compound	system	method	remark	result
V_O–2F complex near the interface of a-HfO2 on a-SiO2	2.0 angstroms inside the HfO2 (amorphous) from interface 1	r²SCAN	one site in one model; a metastable level in HSE06; the glass itself may hold the carrier; involves a charge at which the stack's own anions bond to each other; the same calculation in HSE06 missed its lab check	(+2/+1) charge transition level above the VBM of amorphous HfO2 0.49 eV
extra O atom at an interstitial site near the amorphous HfO2/amorphous Al2O3 interface	5.1 Å from interface 2 in a-Al2O3, bonded to 2 O for q = +2 and to 3 Al for q = -2	HISS	one site in one model; includes a wider rearrangement of the stack; the defect moves or rebonds away from this site; not converged with the cell's size; the same calculation in HSE06 missed its lab check	(0/-2) charge transition level above the VBM of amorphous HfO2 1.71 eV